| Formula | Symmetry | Method | Remark | Lowest optical phonon at the zone centre (negative if imaginary) [cm⁻¹] |
|---|---|---|---|---|
| Hf₂N₂Se | P6₃/mmc, No. 194 | PET-OMat-S (machine-learned potential) | - | 52.13 |
| Ti2MoAl | P4/mmm | DFT-PBEsol | - | 174.0 |
| Mn₂Zn₅ | C2/c, No. 15 | PET-OMat-S (machine-learned potential) | not the ground state | 84.19 |
| MoSn₄S₁₀ | C2/m, No. 12 | rVV10 | - | -111.9 |
| Sc₃C | R3̄m, No. 166 | MACE-MPA-0 (machine-learned potential) | - | 61.58 |
| SrIr₄Ga₂Ge₄ | I4̄2m, No. 121 | SevenNet-0 (machine-learned potential) | - | 45.90 |
| Ag₂HgSiS₃Te | Cm, No. 8 | PET-MAD-S 1.6 (machine-learned potential) | - | 19.35 |
| Ca₅Ag | C2/m, No. 12 | DFT-PBEsol | - | 44.27 |
| Ti4Nb2CN5 | C2/m | PET-OMAD-S (machine-learned potential) | - | 153.3 |
| HgZn₂S₃ | Fdd2, No. 43 | MACE-MPA-0+D3(BJ) (machine-learned potential) | - | 31.81 |
| TiV₂N | P4/nmm, No. 129 | DFT-PBEsol | - | 118.9 |
| LaScPd₂ | P4/mmm, No. 123 | MACE-MPA-0 (machine-learned potential) | - | 56.62 |
| SrLaCoH6 | F-43m | DFT-PBEsol | - | 136.4 |
| CsNaMgO2 | C2/c | DFT (LDA) | - | 55.87 |
| LaAuS₂ | C2/m, No. 12 | MACE-MPA-0 (machine-learned potential) | - | 52.08 |
| AgCuIn₂Bi₂ | F222, No. 22 | PET-MAD-S 1.6 (machine-learned potential) | - | 29.83 |
| Ba₂AuCu | Fm3̄m, No. 225 | DFT-PBEsol | - | 54.14 |
| Hf₂ZrS₃Se₃ | P31m, No. 157 | rVV10 | - | 53.42 |
| MgIn2Ga2 | P4/mbm | DFT-PBEsol | - | 38.10 |
| La2ZnPtO6 | R-3 | SevenNet-0 (machine-learned potential) | - | 50.92 |
| Pt2Cu3 | P42/m | PET-OMAD-S (machine-learned potential) | - | 84.59 |
| V₂IrC | R3m, No. 160 | SevenNet-0 (machine-learned potential) | - | 71.71 |
| Ti₂NiAl | I4/mmm, No. 139 | MEAM (force field) | - | 185.9 |
| MnFe₂PdNi₂ | P4/mmm, No. 123 | SevenNet-0 (machine-learned potential) | - | 72.20 |
| Sc₂Zn₂Al | P4/mbm, No. 127 | PET-OMAD-S (machine-learned potential) | - | 108.0 |
| Ba₂Mg₂ScBi₄ | C2/m, No. 12 | DFT-PBEsol | - | 47.79 |
| Au₃In₅Sb | Imm2, No. 44 | DFT-PBEsol | - | 40.19 |
| Pb2Cd2S3Te | Cm | DFT-PBEsol | - | 42.55 |
| Sr₃RuC₄ | C2/m, No. 12 | DFT-PBEsol | - | 78.18 |
| Fe4CoAl | P4/mmm | EAM (force field) | doubtful: it relaxed to a cell whose proportions differ from the given one's by over 8% | 126.0 |
| Ti₆C₂N | P4₂/mnm, No. 136 | DFT-PBEsol | - | 99.40 |
| MgPb₂S₂Se | P3̄m1, No. 164 | DFT-PBEsol | - | 50.60 |